Relaxed structures from a DFT study of the reaction SbH2* → SbH* + H* (decomposition of an adsorbed fragment; the group's H moves to a surface Ge atom that is bonded to its site, and its Sb atom bonds to a surface Ge atom that is bonded to its site) at neighbouring atoms of two dimers in one row (Ge-SbH2 and Ge-H) on otherwise clean Ge(001)-2×1

They can include metastable forms and reference structures, such as a clean host or a free molecule. Learned potentials proposed many of the starting structures, and made any amorphous part.

A slab (Ge112H35Sb), relaxed in r2SCAN+rVV10 with the first 64 atoms held:
148
Lattice="16.001 0 0 0 16.001 0 0 0 25" pbc="T T F"
H 2 0.829 6
H 6 0.829 6
H 10.001 0.829 6
H 14.001 0.829 6
H 2 3.171 6
H 6 3.171 6
H 10.001 3.171 6
H 14.001 3.171 6
H 2 4.829 6
H 6 4.829 6
H 10.001 4.829 6
H 14.001 4.829 6
H 2 7.171 6
H 6 7.171 6
H 10.001 7.171 6
H 14.001 7.171 6
H 2 8.83 6
H 6 8.83 6
H 10.001 8.83 6
H 14.001 8.83 6
H 2 11.172 6
H 6 11.172 6
H 10.001 11.172 6
H 14.001 11.172 6
H 2 12.83 6
H 6 12.83 6
H 10.001 12.83 6
H 14.001 12.83 6
H 2 15.172 6
H 6 15.172 6
H 10.001 15.172 6
H 14.001 15.172 6
Ge 2 2 7
Ge 6 2 7
Ge 10.001 2 7
Ge 14.001 2 7
Ge 2 6 7
Ge 6 6 7
Ge 10.001 6 7
Ge 14.001 6 7
Ge 2 10.001 7
Ge 6 10.001 7
Ge 10.001 10.001 7
Ge 14.001 10.001 7
Ge 2 14.001 7
Ge 6 14.001 7
Ge 10.001 14.001 7
Ge 14.001 14.001 7
Ge 0 2 8.414
Ge 4 2 8.414
Ge 8.001 2 8.414
Ge 12.001 2 8.414
Ge 0 6 8.414
Ge 4 6 8.414
Ge 8.001 6 8.414
Ge 12.001 6 8.414
Ge 0 10.001 8.414
Ge 4 10.001 8.414
Ge 8.001 10.001 8.414
Ge 12.001 10.001 8.414
Ge 0 14.001 8.414
Ge 4 14.001 8.414
Ge 8.001 14.001 8.414
Ge 12.001 14.001 8.414
Ge 4.06 0.002 9.82
Ge 7.988 0.003 9.824
Ge 12.058 0 9.828
Ge 15.982 0 9.828
Ge 4.013 3.997 9.819
Ge 7.952 4.002 9.831
Ge 12.004 4.001 9.83
Ge 15.949 3.996 9.813
Ge 4.062 7.998 9.821
Ge 7.974 7.999 9.82
Ge 12.052 8.001 9.827
Ge 15.987 8.001 9.824
Ge 4.012 12.004 9.818
Ge 7.965 11.998 9.831
Ge 12.012 11.998 9.829
Ge 15.948 12.005 9.815
Ge 2.03 0.001 11.142
Ge 1.971 4 11.143
Ge 2.032 8.001 11.143
Ge 10.012 8.002 11.143
Ge 1.972 12.002 11.144
Ge 9.972 4.034 11.187
Ge 9.987 11.964 11.188
Ge 10.027 15.998 11.156
Ge 6.027 0.008 11.321
Ge 5.97 3.992 11.314
Ge 13.983 3.982 11.301
Ge 6.022 7.992 11.332
Ge 14.024 8.004 11.322
Ge 5.976 12.01 11.301
Ge 13.985 12.022 11.308
Ge 14.024 15.995 11.337
Ge 2.001 2 12.532
Ge 9.998 2.007 12.548
Ge 2.004 6.001 12.532
Ge 2.005 10.001 12.534
Ge 2.001 14.003 12.532
Ge 10.029 13.99 12.532
Ge 9.97 6.053 12.577
Ge 9.997 9.948 12.576
Ge 14.032 5.975 12.744
Ge 5.996 2.002 12.789
Ge 14.007 2.002 12.788
Ge 6.008 5.971 12.78
Ge 5.987 10.025 12.753
Ge 14.028 10.026 12.751
Ge 5.982 14.005 12.767
Ge 13.989 14 12.807
Ge 3.911 1.874 14.128
Ge 11.924 1.859 14.137
Ge 0.09 2.128 14.129
Ge 8.077 2.149 14.144
Ge 0.091 5.867 14.123
Ge 8.072 5.896 14.144
Ge 11.949 6.012 14.062
Ge 3.925 6.128 14.115
Ge 3.924 9.873 14.118
Ge 8.054 9.999 14.087
Ge 11.945 10.016 14.065
Ge 0.089 10.131 14.122
Ge 0.086 13.868 14.126
Ge 8.083 13.98 14.076
Ge 3.911 14.131 14.129
Ge 11.89 14.09 14.134
Ge 9.037 0.052 14.935
Ge 3.014 4.006 14.911
Ge 0.987 7.999 14.909
Ge 3.018 11.997 14.911
Ge 0.987 15.996 14.913
Ge 10.974 3.95 14.951
Ge 8.784 11.987 15.33
Ge 11.299 12.02 15.345
Ge 8.035 7.976 15.445
Ge 11.928 8.012 15.461
Ge 3.378 0.003 15.742
Ge 0.623 4 15.741
Ge 3.394 7.999 15.732
Ge 0.627 11.998 15.739
Ge 11.422 15.982 15.737
Ge 8.591 4.023 15.752
H 13.266 7.988 16.241
H 8.222 12.019 16.763
Sb 9.969 8.153 17.235
H 9.964 6.446 17.448

A slab (Ge112H35Sb), relaxed in r2SCAN+rVV10 with the first 64 atoms held:
148
Lattice="16.001 0 0 0 16.001 0 0 0 25" pbc="T T F"
H 2 0.829 6
H 6 0.829 6
H 10.001 0.829 6
H 14.001 0.829 6
H 2 3.171 6
H 6 3.171 6
H 10.001 3.171 6
H 14.001 3.171 6
H 2 4.829 6
H 6 4.829 6
H 10.001 4.829 6
H 14.001 4.829 6
H 2 7.171 6
H 6 7.171 6
H 10.001 7.171 6
H 14.001 7.171 6
H 2 8.83 6
H 6 8.83 6
H 10.001 8.83 6
H 14.001 8.83 6
H 2 11.172 6
H 6 11.172 6
H 10.001 11.172 6
H 14.001 11.172 6
H 2 12.83 6
H 6 12.83 6
H 10.001 12.83 6
H 14.001 12.83 6
H 2 15.172 6
H 6 15.172 6
H 10.001 15.172 6
H 14.001 15.172 6
Ge 2 2 7
Ge 6 2 7
Ge 10.001 2 7
Ge 14.001 2 7
Ge 2 6 7
Ge 6 6 7
Ge 10.001 6 7
Ge 14.001 6 7
Ge 2 10.001 7
Ge 6 10.001 7
Ge 10.001 10.001 7
Ge 14.001 10.001 7
Ge 2 14.001 7
Ge 6 14.001 7
Ge 10.001 14.001 7
Ge 14.001 14.001 7
Ge 0 2 8.414
Ge 4 2 8.414
Ge 8.001 2 8.414
Ge 12.001 2 8.414
Ge 0 6 8.414
Ge 4 6 8.414
Ge 8.001 6 8.414
Ge 12.001 6 8.414
Ge 0 10.001 8.414
Ge 4 10.001 8.414
Ge 8.001 10.001 8.414
Ge 12.001 10.001 8.414
Ge 0 14.001 8.414
Ge 4 14.001 8.414
Ge 8.001 14.001 8.414
Ge 12.001 14.001 8.414
Ge 4.047 0.001 9.817
Ge 7.971 0.001 9.817
Ge 12.052 0 9.824
Ge 15.973 0.001 9.828
Ge 4.014 4.002 9.821
Ge 7.959 3.989 9.83
Ge 12.028 3.988 9.825
Ge 15.954 4.003 9.811
Ge 4.06 8.001 9.825
Ge 7.997 8 9.834
Ge 12.036 8 9.84
Ge 15.969 8.001 9.838
Ge 4.014 11.999 9.822
Ge 7.955 12.01 9.825
Ge 12.029 12.01 9.82
Ge 15.953 11.999 9.811
Ge 2.02 0 11.143
Ge 1.973 4.006 11.146
Ge 2.027 8.002 11.144
Ge 1.972 11.996 11.145
Ge 9.993 11.975 11.144
Ge 10.01 15.996 11.136
Ge 9.994 4.016 11.161
Ge 10.017 7.998 11.193
Ge 6.014 0.001 11.316
Ge 14.009 0.001 11.34
Ge 5.977 4.02 11.313
Ge 13.999 4.019 11.308
Ge 6.031 8.003 11.326
Ge 14 8.002 11.349
Ge 5.978 11.984 11.314
Ge 13.998 11.983 11.308
Ge 2 2.001 12.528
Ge 1.998 6.004 12.539
Ge 1.998 9.999 12.54
Ge 1.997 14.001 12.529
Ge 10.013 14.017 12.526
Ge 10.017 1.956 12.555
Ge 10.022 5.989 12.562
Ge 10.019 10.013 12.551
Ge 5.954 2.015 12.756
Ge 14.025 2.025 12.769
Ge 6.005 6.003 12.793
Ge 13.974 5.993 12.803
Ge 6.008 10.002 12.795
Ge 13.97 10.01 12.804
Ge 5.956 13.991 12.758
Ge 14.019 13.979 12.769
Ge 3.898 1.882 14.13
Ge 0.093 2.14 14.124
Ge 8.038 2.144 14.08
Ge 11.958 2.243 14.119
Ge 0.075 5.872 14.122
Ge 8.117 5.948 14.091
Ge 11.889 5.859 14.137
Ge 3.918 6.139 14.131
Ge 3.919 9.867 14.131
Ge 0.072 10.129 14.121
Ge 8.122 10.067 14.09
Ge 11.881 10.159 14.133
Ge 11.939 13.792 14.098
Ge 0.088 13.86 14.125
Ge 8.051 13.883 14.064
Ge 3.897 14.124 14.13
Ge 11.321 0.018 14.846
Ge 0.974 -0.001 14.903
Ge 8.846 0.015 14.852
Ge 3.009 4.017 14.917
Ge 0.975 8.001 14.913
Ge 3.008 11.989 14.917
Ge 8.79 8.007 15.203
Ge 11.305 8.01 15.157
Ge 8.885 4.029 15.418
Ge 8.885 11.996 15.406
Ge 3.368 0.002 15.738
Ge 0.619 4.008 15.743
Ge 3.37 8.004 15.747
Ge 0.618 11.991 15.742
Ge 11.425 4.03 15.807
Ge 11.429 12.002 15.794
H 8.108 3.958 16.75
H 8.106 12.057 16.738
H 10.079 6.295 17.504
Sb 10.069 8.018 17.537

A slab (Ge112H35Sb), relaxed in r2SCAN+rVV10 with the first 64 atoms held:
148
Lattice="16.001 0 0 0 16.001 0 0 0 25" pbc="T T F"
H 2 0.829 6
H 6 0.829 6
H 10.001 0.829 6
H 14.001 0.829 6
H 2 3.171 6
H 6 3.171 6
H 10.001 3.171 6
H 14.001 3.171 6
H 2 4.829 6
H 6 4.829 6
H 10.001 4.829 6
H 14.001 4.829 6
H 2 7.171 6
H 6 7.171 6
H 10.001 7.171 6
H 14.001 7.171 6
H 2 8.83 6
H 6 8.83 6
H 10.001 8.83 6
H 14.001 8.83 6
H 2 11.172 6
H 6 11.172 6
H 10.001 11.172 6
H 14.001 11.172 6
H 2 12.83 6
H 6 12.83 6
H 10.001 12.83 6
H 14.001 12.83 6
H 2 15.172 6
H 6 15.172 6
H 10.001 15.172 6
H 14.001 15.172 6
Ge 2 2 7
Ge 6 2 7
Ge 10.001 2 7
Ge 14.001 2 7
Ge 2 6 7
Ge 6 6 7
Ge 10.001 6 7
Ge 14.001 6 7
Ge 2 10.001 7
Ge 6 10.001 7
Ge 10.001 10.001 7
Ge 14.001 10.001 7
Ge 2 14.001 7
Ge 6 14.001 7
Ge 10.001 14.001 7
Ge 14.001 14.001 7
Ge 0 2 8.414
Ge 4 2 8.414
Ge 8.001 2 8.414
Ge 12.001 2 8.414
Ge 0 6 8.414
Ge 4 6 8.414
Ge 8.001 6 8.414
Ge 12.001 6 8.414
Ge 0 10.001 8.414
Ge 4 10.001 8.414
Ge 8.001 10.001 8.414
Ge 12.001 10.001 8.414
Ge 0 14.001 8.414
Ge 4 14.001 8.414
Ge 8.001 14.001 8.414
Ge 12.001 14.001 8.414
Ge 4.049 0.005 9.826
Ge 7.967 0.003 9.824
Ge 12.031 0.008 9.842
Ge 15.965 0.001 9.831
Ge 4.01 3.996 9.815
Ge 7.953 3.986 9.829
Ge 12.056 3.973 9.816
Ge 15.958 4.002 9.811
Ge 4.052 8.008 9.812
Ge 7.988 8.004 9.818
Ge 12.074 8.016 9.811
Ge 15.981 8.003 9.834
Ge 4.016 11.996 9.832
Ge 7.953 12.004 9.837
Ge 12.008 11.998 9.841
Ge 15.939 11.997 9.818
Ge 2.014 0 11.143
Ge 1.976 4.006 11.148
Ge 10.013 3.975 11.123
Ge 2.033 8.001 11.147
Ge 10.044 8.049 11.104
Ge 1.965 11.997 11.146
Ge 9.985 0.01 11.176
Ge 9.97 11.944 11.191
Ge 6.019 0.011 11.337
Ge 14 0.005 11.347
Ge 5.968 4.004 11.304
Ge 14.01 4.021 11.316
Ge 6.016 8.023 11.3
Ge 14.02 8.013 11.341
Ge 5.982 11.983 11.338
Ge 13.982 11.98 11.325
Ge 10.139 6.01 12.362
Ge 1.99 2 12.528
Ge 2.024 6.004 12.545
Ge 1.988 9.999 12.541
Ge 1.989 14.001 12.532
Ge 9.992 14.005 12.536
Ge 9.954 1.973 12.644
Ge 9.983 9.96 12.602
Ge 5.995 6.014 12.721
Ge 5.966 2.029 12.798
Ge 14.012 2.028 12.783
Ge 13.997 6.009 12.789
Ge 6.012 9.988 12.82
Ge 13.948 9.999 12.822
Ge 5.959 13.996 12.775
Ge 14 13.984 12.779
Ge 8.205 6.034 13.756
Ge 3.886 1.884 14.128
Ge 0.087 2.148 14.13
Ge 11.947 2.245 14.148
Ge 0.092 5.883 14.117
Ge 11.887 5.93 14.071
Ge 3.952 6.142 14.14
Ge 3.908 9.871 14.129
Ge 0.062 10.131 14.126
Ge 11.917 13.806 14.109
Ge 0.077 13.867 14.126
Ge 8.052 13.904 14.086
Ge 3.891 14.13 14.133
Ge 8.092 9.965 14.196
Ge 11.851 10.095 14.165
Ge 7.98 2.246 14.261
Ge 0.966 0.003 14.904
Ge 11.308 0.029 14.904
Ge 8.83 0.059 14.914
Ge 3.018 4.025 14.918
Ge 0.985 8.01 14.917
Ge 3.002 11.994 14.919
Ge 8.764 7.819 15.333
Ge 11.272 7.974 15.282
Ge 8.88 4.327 15.371
Ge 8.871 11.977 15.42
Ge 3.358 0.008 15.74
Ge 0.625 4.021 15.741
Ge 11.425 4.118 15.738
Ge 3.382 8.009 15.748
Ge 0.61 11.997 15.741
Ge 11.42 11.985 15.782
H 6.367 6.065 16.53
H 11.773 7.906 16.739
H 8.119 12.069 16.767
Sb 7.92 6.076 17.28

A slab (Ge112H35Sb), relaxed in r2SCAN+rVV10 with the first 64 atoms held:
148
Lattice="16.001 0 0 0 16.001 0 0 0 25" pbc="T T F"
H 2 0.829 6
H 6 0.829 6
H 10.001 0.829 6
H 14.001 0.829 6
H 2 3.171 6
H 6 3.171 6
H 10.001 3.171 6
H 14.001 3.171 6
H 2 4.829 6
H 6 4.829 6
H 10.001 4.829 6
H 14.001 4.829 6
H 2 7.171 6
H 6 7.171 6
H 10.001 7.171 6
H 14.001 7.171 6
H 2 8.83 6
H 6 8.83 6
H 10.001 8.83 6
H 14.001 8.83 6
H 2 11.172 6
H 6 11.172 6
H 10.001 11.172 6
H 14.001 11.172 6
H 2 12.83 6
H 6 12.83 6
H 10.001 12.83 6
H 14.001 12.83 6
H 2 15.172 6
H 6 15.172 6
H 10.001 15.172 6
H 14.001 15.172 6
Ge 2 2 7
Ge 6 2 7
Ge 10.001 2 7
Ge 14.001 2 7
Ge 2 6 7
Ge 6 6 7
Ge 10.001 6 7
Ge 14.001 6 7
Ge 2 10.001 7
Ge 6 10.001 7
Ge 10.001 10.001 7
Ge 14.001 10.001 7
Ge 2 14.001 7
Ge 6 14.001 7
Ge 10.001 14.001 7
Ge 14.001 14.001 7
Ge 0 2 8.414
Ge 4 2 8.414
Ge 8.001 2 8.414
Ge 12.001 2 8.414
Ge 0 6 8.414
Ge 4 6 8.414
Ge 8.001 6 8.414
Ge 12.001 6 8.414
Ge 0 10.001 8.414
Ge 4 10.001 8.414
Ge 8.001 10.001 8.414
Ge 12.001 10.001 8.414
Ge 0 14.001 8.414
Ge 4 14.001 8.414
Ge 8.001 14.001 8.414
Ge 12.001 14.001 8.414
Ge 4.05 0.005 9.826
Ge 7.967 0.003 9.824
Ge 12.03 0.008 9.843
Ge 15.966 0.001 9.83
Ge 4.009 3.995 9.814
Ge 7.954 3.987 9.829
Ge 12.053 3.974 9.816
Ge 15.957 4.002 9.811
Ge 4.052 8.008 9.812
Ge 7.989 8.004 9.818
Ge 12.073 8.015 9.811
Ge 15.98 8.003 9.833
Ge 4.017 11.996 9.832
Ge 7.954 12.004 9.837
Ge 12.008 11.998 9.842
Ge 15.94 11.997 9.817
Ge 2.015 -0.001 11.143
Ge 1.975 4.005 11.147
Ge 10.013 3.976 11.127
Ge 2.032 8.002 11.146
Ge 10.044 8.048 11.108
Ge 1.966 11.997 11.145
Ge 9.984 0.013 11.178
Ge 9.971 11.944 11.193
Ge 6.019 0.011 11.338
Ge 14 0.003 11.345
Ge 5.967 4.001 11.302
Ge 14.008 4.02 11.316
Ge 6.015 8.025 11.298
Ge 14.019 8.012 11.341
Ge 5.983 11.982 11.338
Ge 13.983 11.979 11.324
Ge 10.138 6.009 12.372
Ge 1.989 1.999 12.528
Ge 2.02 6.003 12.541
Ge 1.988 9.999 12.54
Ge 1.99 14.001 12.531
Ge 9.993 14.007 12.537
Ge 9.952 1.975 12.646
Ge 9.981 9.96 12.604
Ge 5.991 6.013 12.713
Ge 5.969 2.029 12.8
Ge 14.013 2.026 12.78
Ge 13.996 6.008 12.789
Ge 6.014 9.987 12.821
Ge 13.95 9.999 12.821
Ge 5.96 13.996 12.774
Ge 14.002 13.984 12.778
Ge 8.197 6.036 13.756
Ge 3.887 1.882 14.126
Ge 0.087 2.146 14.129
Ge 11.948 2.24 14.147
Ge 0.091 5.882 14.116
Ge 11.888 5.927 14.079
Ge 3.948 6.141 14.134
Ge 3.909 9.87 14.127
Ge 0.064 10.13 14.126
Ge 11.918 13.804 14.108
Ge 0.078 13.866 14.126
Ge 8.052 13.904 14.087
Ge 3.892 14.129 14.133
Ge 8.093 9.96 14.202
Ge 11.854 10.095 14.163
Ge 7.983 2.25 14.265
Ge 0.967 0.003 14.905
Ge 11.308 0.026 14.9
Ge 8.829 0.059 14.916
Ge 3.016 4.023 14.914
Ge 0.986 8.008 14.915
Ge 3.003 11.993 14.919
Ge 8.775 7.817 15.34
Ge 11.283 7.975 15.284
Ge 8.891 4.332 15.379
Ge 8.87 11.977 15.419
Ge 3.36 0.007 15.74
Ge 0.624 4.02 15.741
Ge 11.431 4.111 15.745
Ge 3.383 8.007 15.746
Ge 0.612 11.996 15.742
Ge 11.42 11.984 15.78
H 11.772 7.912 16.744
H 8.122 12.073 16.768
Sb 7.815 6.069 17.203
H 9.215 6.086 18.198

A slab (Ge112H37Sb), relaxed in r2SCAN+rVV10 with the first 64 atoms held:
150
Lattice="16.001 0 0 0 16.001 0 0 0 25" pbc="T T F"
H 2 0.829 6
H 6 0.829 6
H 10.001 0.829 6
H 14.001 0.829 6
H 2 3.171 6
H 6 3.171 6
H 10.001 3.171 6
H 14.001 3.171 6
H 2 4.829 6
H 6 4.829 6
H 10.001 4.829 6
H 14.001 4.829 6
H 2 7.171 6
H 6 7.171 6
H 10.001 7.171 6
H 14.001 7.171 6
H 2 8.83 6
H 6 8.83 6
H 10.001 8.83 6
H 14.001 8.83 6
H 2 11.172 6
H 6 11.172 6
H 10.001 11.172 6
H 14.001 11.172 6
H 2 12.83 6
H 6 12.83 6
H 10.001 12.83 6
H 14.001 12.83 6
H 2 15.172 6
H 6 15.172 6
H 10.001 15.172 6
H 14.001 15.172 6
Ge 2 2 7
Ge 6 2 7
Ge 10.001 2 7
Ge 14.001 2 7
Ge 2 6 7
Ge 6 6 7
Ge 10.001 6 7
Ge 14.001 6 7
Ge 2 10.001 7
Ge 6 10.001 7
Ge 10.001 10.001 7
Ge 14.001 10.001 7
Ge 2 14.001 7
Ge 6 14.001 7
Ge 10.001 14.001 7
Ge 14.001 14.001 7
Ge 0 2 8.414
Ge 4 2 8.414
Ge 8.001 2 8.414
Ge 12.001 2 8.414
Ge 0 6 8.414
Ge 4 6 8.414
Ge 8.001 6 8.414
Ge 12.001 6 8.414
Ge 0 10.001 8.414
Ge 4 10.001 8.414
Ge 8.001 10.001 8.414
Ge 12.001 10.001 8.414
Ge 0 14.001 8.414
Ge 4 14.001 8.414
Ge 8.001 14.001 8.414
Ge 12.001 14.001 8.414
Ge 4.052 0 9.82
Ge 7.984 0 9.816
Ge 12.052 0 9.826
Ge 15.976 0 9.83
Ge 4.017 3.999 9.827
Ge 7.955 3.999 9.82
Ge 12.023 3.996 9.815
Ge 15.944 3.998 9.821
Ge 4.058 8 9.825
Ge 7.989 8 9.826
Ge 12.036 8 9.833
Ge 15.977 8.001 9.831
Ge 4.017 12.001 9.827
Ge 7.954 12.003 9.819
Ge 12.023 12.005 9.815
Ge 15.943 12.003 9.822
Ge 2.025 0 11.145
Ge 10.014 0.001 11.145
Ge 1.971 4 11.148
Ge 9.988 3.997 11.135
Ge 2.027 8.001 11.146
Ge 1.971 12 11.147
Ge 9.987 12.005 11.134
Ge 10.01 8.001 11.176
Ge 6.025 0 11.312
Ge 14.016 0 11.34
Ge 5.987 4.002 11.322
Ge 13.978 3.989 11.324
Ge 6.029 8 11.327
Ge 14.009 8.001 11.333
Ge 5.987 11.997 11.322
Ge 13.977 12.012 11.324
Ge 2 1.999 12.537
Ge 10.039 1.998 12.51
Ge 2 6.001 12.537
Ge 10.006 5.983 12.521
Ge 2 10 12.539
Ge 10.006 10.02 12.517
Ge 2 14.002 12.534
Ge 10.04 14.005 12.51
Ge 5.988 1.996 12.774
Ge 13.986 1.998 12.804
Ge 5.995 5.996 12.79
Ge 14.01 5.99 12.782
Ge 5.997 10.004 12.79
Ge 14.008 10.01 12.782
Ge 5.986 14.004 12.775
Ge 13.986 14.003 12.806
Ge 3.913 1.87 14.134
Ge 11.88 1.903 14.123
Ge 8.105 2.03 14.067
Ge 0.082 2.128 14.128
Ge 0.087 5.867 14.132
Ge 11.899 5.95 14.073
Ge 8.114 5.958 14.074
Ge 3.913 6.132 14.134
Ge 3.915 9.869 14.135
Ge 8.118 10.037 14.073
Ge 11.896 10.048 14.072
Ge 0.086 10.131 14.132
Ge 0.084 13.871 14.128
Ge 8.103 13.971 14.068
Ge 3.911 14.132 14.133
Ge 11.879 14.1 14.124
Ge 0.984 -0.001 14.917
Ge 3.014 4.002 14.918
Ge 0.981 7.999 14.92
Ge 3.014 11.999 14.918
Ge 9.115 -0.001 14.951
Ge 8.767 7.999 15.231
Ge 11.261 8 15.227
Ge 11.288 3.951 15.338
Ge 11.287 12.05 15.334
Ge 8.797 3.991 15.357
Ge 8.796 12.007 15.352
Ge 3.377 0.001 15.748
Ge 11.484 0.002 15.73
Ge 0.624 3.995 15.744
Ge 0.625 12.003 15.744
Ge 3.375 8.001 15.75
H 8.226 3.963 16.784
H 11.794 3.988 16.79
H 8.226 12.03 16.78
H 11.79 12.01 16.788
H 10.017 6.329 17.591
Sb 10.016 8.049 17.59

A slab (Ge112H35Sb), relaxed in r2SCAN+rVV10 with the first 64 atoms held:
148
Lattice="16.001 0 0 0 16.001 0 0 0 25" pbc="T T F"
H 2 0.829 6
H 6 0.829 6
H 10.001 0.829 6
H 14.001 0.829 6
H 2 3.171 6
H 6 3.171 6
H 10.001 3.171 6
H 14.001 3.171 6
H 2 4.829 6
H 6 4.829 6
H 10.001 4.829 6
H 14.001 4.829 6
H 2 7.171 6
H 6 7.171 6
H 10.001 7.171 6
H 14.001 7.171 6
H 2 8.83 6
H 6 8.83 6
H 10.001 8.83 6
H 14.001 8.83 6
H 2 11.172 6
H 6 11.172 6
H 10.001 11.172 6
H 14.001 11.172 6
H 2 12.83 6
H 6 12.83 6
H 10.001 12.83 6
H 14.001 12.83 6
H 2 15.172 6
H 6 15.172 6
H 10.001 15.172 6
H 14.001 15.172 6
Ge 2 2 7
Ge 6 2 7
Ge 10.001 2 7
Ge 14.001 2 7
Ge 2 6 7
Ge 6 6 7
Ge 10.001 6 7
Ge 14.001 6 7
Ge 2 10.001 7
Ge 6 10.001 7
Ge 10.001 10.001 7
Ge 14.001 10.001 7
Ge 2 14.001 7
Ge 6 14.001 7
Ge 10.001 14.001 7
Ge 14.001 14.001 7
Ge 0 2 8.414
Ge 4 2 8.414
Ge 8.001 2 8.414
Ge 12.001 2 8.414
Ge 0 6 8.414
Ge 4 6 8.414
Ge 8.001 6 8.414
Ge 12.001 6 8.414
Ge 0 10.001 8.414
Ge 4 10.001 8.414
Ge 8.001 10.001 8.414
Ge 12.001 10.001 8.414
Ge 0 14.001 8.414
Ge 4 14.001 8.414
Ge 8.001 14.001 8.414
Ge 12.001 14.001 8.414
Ge 4.052 0 9.817
Ge 7.987 0 9.82
Ge 12.05 0 9.829
Ge 15.977 0 9.828
Ge 4.017 4 9.827
Ge 7.953 3.998 9.821
Ge 12.023 3.995 9.816
Ge 15.944 3.998 9.82
Ge 4.058 8 9.823
Ge 7.99 8 9.827
Ge 12.033 8 9.835
Ge 15.978 8.001 9.829
Ge 4.018 12.001 9.827
Ge 7.953 12.003 9.82
Ge 12.024 12.005 9.815
Ge 15.943 12.003 9.82
Ge 2.025 0.001 11.143
Ge 1.971 4.001 11.146
Ge 9.988 3.996 11.136
Ge 2.027 8.002 11.145
Ge 1.971 12.001 11.146
Ge 9.989 12.003 11.134
Ge 10.018 -0.001 11.158
Ge 10.011 8 11.185
Ge 6.022 -0.001 11.309
Ge 14.018 -0.001 11.338
Ge 5.985 4.003 11.323
Ge 13.98 3.989 11.322
Ge 6.026 8.001 11.323
Ge 14.01 8.001 11.329
Ge 5.986 11.997 11.323
Ge 13.979 12.011 11.323
Ge 1.999 2 12.534
Ge 10.03 2.006 12.525
Ge 1.999 6.002 12.535
Ge 9.995 5.974 12.529
Ge 2 10.001 12.537
Ge 9.996 10.027 12.525
Ge 2 14.003 12.533
Ge 10.031 13.992 12.522
Ge 5.982 1.994 12.772
Ge 13.991 1.999 12.801
Ge 5.99 5.999 12.789
Ge 14.012 5.991 12.778
Ge 5.993 10.002 12.788
Ge 14.01 10.009 12.778
Ge 5.982 14.007 12.773
Ge 13.99 14.001 12.803
Ge 3.91 1.871 14.132
Ge 11.894 1.907 14.128
Ge 8.086 2.034 14.081
Ge 0.084 2.127 14.126
Ge 0.086 5.867 14.13
Ge 11.908 5.942 14.073
Ge 8.102 5.959 14.082
Ge 3.91 6.134 14.133
Ge 3.913 9.87 14.133
Ge 8.106 10.04 14.081
Ge 0.086 10.13 14.129
Ge 11.906 10.058 14.074
Ge 0.085 13.87 14.127
Ge 8.089 13.971 14.077
Ge 3.91 14.132 14.132
Ge 11.892 14.095 14.127
Ge 9.107 0.002 14.942
Ge 3.011 4.003 14.915
Ge 0.98 7.999 14.917
Ge 3.014 11.999 14.918
Ge 0.985 15.999 14.914
Ge 8.769 8.001 15.227
Ge 11.265 8.001 15.205
Ge 8.795 3.995 15.363
Ge 11.303 3.953 15.368
Ge 8.792 12.008 15.358
Ge 11.301 12.049 15.369
Ge 3.377 0.001 15.747
Ge 11.479 0 15.715
Ge 0.621 3.995 15.742
Ge 3.373 8.002 15.749
Ge 0.623 12.002 15.743
H 8.211 3.967 16.784
H 8.206 12.031 16.78
H 10.042 6.328 17.568
Sb 10.035 8.049 17.575
